DFT results

Calculations on the (101) surface of LaMnN2 [Pmmn] (ending in La over MnN) with r²SCAN (remark: The ionisation energy lies outside the usual range, so it may be wrong) yield a moment within spheres of topmost atoms (Mn) of 2.92 μB.